First-principles data

Calculations on crystalline V3HfN4 on top of amorphous HfO2 with DFT (r2SCAN) (remark: a learned potential made the glass) yield a work function of the parted electrode of 3.113 eV and a unrelaxed work of separation of 2.137 J/m². Calculations on crystalline Al3Mo on top of amorphous HfO2, with 4.5 O/nm² at the interface with DFT (r2SCAN) (remark: a learned potential made the glass) yield a work function of the parted electrode of 4.346 eV and a unrelaxed work of separation of 2.625 J/m². Calculations on the KrF2(112) (I4/mmm)/LaInO3(100) (Pnma) interface with r²SCAN+rVV10 yield a work of separation of 1.97 J/m², a shortest distance across of 1.96 Å and an interface dipole of 1.98 eV. Calculations on the CuAlTe2(103) (I-42d)/AgAlSe2(103) (I-42d) heterointerface, lattice match 3 with r²SCAN+rVV10 with dielectric-dependent hybrid r²SCAN band edges (remark: not checked against measurements) yield a valence offset (film less substrate) of 1.24 eV and a conduction offset (film less substrate) of 0.70 eV. With r²SCAN+rVV10, we obtain for the TiO2(101) (I41/amd)/SnSe2(0001) (P-3m1) interface a work of separation of 0.27 J/m², a shortest distance across of 2.92 Å and an interface dipole of 0.14 eV. With r²SCAN with hybrid band edges, we obtain for amorphous Ti1O1.71N0.19 on InGaAs2 (remark: a learned potential made the glass; this method failed its lab check) an electron barrier of 1.251 eV and a hole barrier of 2.14 eV. Calculations on the MoS2(0001) (R3m)/CoAsS(120) (Pca21) heterointerface with r²SCAN+rVV10 with HSE06 band edges yield a valence offset (film less substrate) of 0.12 eV and a conduction offset (film less substrate) of -0.25 eV. With HSE06 with r²SCAN's spin-orbit shift, we obtain for MoSeTe on Mo0.5W0.5Te2 a calculated lower sheet's gap of 1.286 eV and a calculated upper sheet's gap of 1.592 eV. Calculations on amorphous Hf0.6Mg0.4O1.6 on monolayer MoTe2 with r²SCAN with hybrid band edges (remark: a learned potential made the glass; this method failed its lab check) yield an electron barrier of 2.439 eV and a hole barrier of 2.426 eV. With r²SCAN+rVV10 with dielectric-dependent hybrid r²SCAN band edges, we obtain for F-43m AlAs(110) on I-42d MgGeAs2(110) (remark: not checked against measurements) a valence offset (film less substrate) of -0.29 eV and a conduction offset (film less substrate) of 0.26 eV. Calculations on R3m GeTe(11-20) on P2/c ScTaO4(110) with r²SCAN+rVV10 yield a work of separation of 0.48 J/m², a shortest distance across of 1.87 Å and an interface dipole of 0.71 eV. With DFT (r2SCAN), we obtain for substitutional Tl on Ge or Si sites at the Si0.5Ge0.5/Ge(001) interface (0.78×10¹⁴ atoms/cm²) (remark: the alloy is an ordered stand-in) a segregation energy (from the interior of Ge) of 0.03 eV and a segregation energy (from the interior of Si0.5Ge0.5) of -0.12 eV. Calculations on the Zr2N2S(0001) (P63/mmc)/ZnO(10-10) (P63mc) interface with r²SCAN+rVV10 yield a work of separation of 1.56 J/m², a shortest distance across of 2.07 Å and an interface dipole of 0.23 eV. Calculations on the BaTiO3(100) (P4mm)/NbFeSb(110) (F-43m) heterointerface with r²SCAN+rVV10 with HSE06 band edges yield a valence offset (film less substrate) of -2.66 eV and a conduction offset (film less substrate) of -0.63 eV. Calculations on I41md NbAs(101) on I4/mmm La2O2Te(103) with r²SCAN+rVV10 with HSE06 band edges (remark: this method failed a lab check: a barrier's change between two metals on one substrate) yield an electron barrier of 1.04 eV and a hole barrier of 1.58 eV. With r²SCAN+rVV10, we obtain for the LaAlO3(10-14) (R-3c)/SiGe(110) (F-43m) interface a work of separation of 2.06 J/m², a shortest distance across of 1.74 Å and an interface dipole of -2.60 eV.